Computed values

r2SCAN+rVV10 run on otherwise H-passivated Si(001)-(2×1) surface, band of the Si-Si stretch of SiH3 bonded to Si (one mode per cell) at the reacting site after the step Si2H6(g) → Si2H5* + H* (at the two atoms of one dimer (bare Si and bare Ge)), 2.4 nm² per periodic cell (remark: not checked against measurements; this method's intensities are noisy on Si and Ge, and weak ones by twofold or more; the product may have lower forms) finished: IR intensity per cell with the field normal to the surface = 0.7 km/mol
transition-state theory on optB88-vdW//r2SCAN+rVV10 run on bare Ru(0001) surface, reaction Hf(NEtMe)4 → C12H31HfN4* + H* (by C-H scission; Hf(NEtMe)4 = tetrakis(ethylmethylamido)hafnium) at a full inhibitor layer of butanethiol (bound by BuSH → C4H9S* + ½ H2; 5.7 per nm²), cell footprint 1.57 nm², gas pressure set to 10 Pa (remark: not checked against measurements; from a constrained structure, not a true saddle; the final products' energy is unknown; with estimated vibrations) finished: base-10 logarithm of the per-site net rate in s⁻¹ at 150 °C, assuming no competing reactions = -66.4, base-10 logarithm of the per-site net rate in s⁻¹ at 250 °C, assuming no competing reactions = -55.1, base-10 logarithm of the per-site net rate in s⁻¹ at 350 °C, assuming no competing reactions = -47.3
r2SCAN ΔSCF on r2SCAN+rVV10 geometries run on bare CoSi2(111), ending in a Si-Co-Si trilayer, surface Si atom (bonded to 3 Co and 3 Si, and to Cl of the adsorbate; level with the adsorbate-free surface's top heavy atom; one of 2 alike) beside intact adsorbed AlCl3, coverage 0.91 per nm² (remark: its lab check passed, but had no case like this) finished: Si 2p3/2 core-level binding energy relative to E_F (calibrated against one experimental peak) = 99.56 eV, Si 2p3/2 CLS relative to the substrate component = 0.17 eV, initial-state Si 2p3/2 chemical shift referenced to the substrate signal = 0.27 eV, relaxation contribution to the Si 2p3/2 chemical shift with respect to the substrate peak = -0.10 eV
RPBE ΔSCF on r2SCAN+rVV10 geometries run on pristine Mo(110), surface Mo atom (bonded to 10 Mo, and to O and C of the adsorbate; level with the adsorbate-free surface's top heavy atom; one of 3 alike) beside intact adsorbed tricarbonyl(1,3-cyclohexadiene)ruthenium, at a coverage of 0.89/nm² (remark: its lab check passed, but had no case like this) finished: Mo 3d5/2 core-level binding energy relative to E_F (calibrated against one experimental peak) = 227.84 eV, Mo 3d5/2 CLS relative to the substrate component = -0.05 eV
CCSD(T)//PBE0-D3(BJ) run on gas-phase reaction SiH(CH3)3 → Si(CH3)2 + CH4 (remark: the same calculation in ωB97M-V missed its lab check on main-group barriers) finished: one-step enthalpy of activation, 298 K = 314.8 kJ mol⁻¹
r²SCAN run on O-vacancy defect near the interface of an amorphous HfO2 film on amorphous InGaZn4O7, 1.8 Å into the amorphous HfO2 from interface 2, total charge +1, reaction: H in the O vacancy → the vacancy + H on a nearby anion (remark: one path at one site in one model; the products have a lower arrangement; not checked against measurements) finished: reaction energy = -0.36 eV
B2GP-PLYP-D3(BJ)//ωB97X-D3(BJ) run on gaseous Y(SMe)3, name: tris(methanethiolato)yttrium (remark: not checked against measurements) finished: VIE = 8.81 eV, first adiabatic ionization energy = 7.94 eV, vertical electron affinity (VEA) = 0.82 eV, EA_adiab = 0.98 eV, vertical detachment energy (VDE) of the anion = 1.13 eV
PBE0-D3(BJ)//ωB97X-D3(BJ) run on the gas-phase ion-pair formation e⁻ + ZnHCl → ZnH⁺ + Cl⁻ + e⁻ (remark: not checked against measurements) finished: reaction threshold energy from thermochemistry at 0 K = 8.97 eV